Computed values

(110) TaPt2 surface (space group Immm, orthorhombic), 11.4 Å thick layer by BLYP → electronic DOS in a window of about ±0.2 eV centered on the Fermi energy 0.498 states/eV per atom
(111) Y6In2N surface (space group Fm-3m, cubic), 22.1 Å thick layer by r2SCAN+D3(BJ)-ATM → electronic DOS in a window of about ±0.2 eV centered on the Fermi energy 0.881 states/eV per atom